second intermediate of Sc-O bond cleavage by H2O2 (O-O bond intact) in water, computed on the Sc(OH)2(H2O)-OSc(OH)2(H2O) cluster model of Sc2O3, 3 further explicit waters, etchant at 1 mol/L, a path on which the metal first binds the new group; at this point: with the bond whole and a new group other than water on the metal by ωB97M-V/SMD//B3LYP-D4 → Sc–O(leaving group) Wiberg bond index 0.47, central Sc atomic charge (IAO) 1.34 e, IAO-derived partial atomic charge on the O being displaced -0.82 e